According to r²SCAN+rVV10, C$_{16}$H$_{20}$CuN$_{14}$ (space group #2) has a H 1s orbital occupancy per atom of 0.7 and a normalized first moment of the occupied H 1s projected density of states about the VBM of -6.50 eV.

According to DFT (r2SCAN), V5WMo4 (space group P4/mmm) has a N(E$_F$) including spin-orbit coupling of 0.65 per eV per atom.

At the r²SCAN+rVV10 level, KYTeSe (space group #160) shows a computed energy gap of 1.69 eV.

At the DFT (r2SCAN) level, Cu3Au-type Pt$_3$Pb shows a Pt 5d orbital occupancy per atom of 9.1, a centroid of the occupied Pt 5d PDOS (E$_F$ = 0) of -3.21 eV, a Pb 6s orbital occupancy per atom of 1.6, a centroid of the occupied Pb 6s PDOS (E$_F$ = 0) of -9.25 eV, a Pb 6p orbital occupancy per atom of 2.3 and a centroid of the occupied Pb 6p PDOS (E$_F$ = 0) of -5.22 eV.